Simulation summary

cubic KTaO3 (+2.25% shear strain between [110] and [001]) was studied in PBEsol, where its strain energy equals 2.004 meV/atom and its shear stress σ_s equals 2.239 GPa.
tetragonal Sc5Co4Ga [P4/mmm, tetragonal] (+2.4% uniaxial strain along [100], other dimensions held) was studied in SevenNet-l3i5 (machine-learned potential), where its strain energy equals 4.433 meV/atom and its uniaxial stress (+ tensile, − compressive) equals 3.614 GPa.
tetragonal YUO4 [P4/mmm, tetragonal] (+2.4% biaxial strain in the (001) plane, other dimensions held) was studied in MACE-MPA-0 (machine-learned potential), where its strain energy equals 22.22 meV/atom and its average of the two in-plane principal stresses (tension taken as positive) equals 10.95 GPa.
orthorhombic CaZrO3 [Pnma] (+2.4% biaxial strain in the (010) plane) was studied in rigid-ion Morse (force field), where its strain energy equals 17.93 meV/atom and its average of the two in-plane principal stresses (tension taken as positive) equals 8.846 GPa.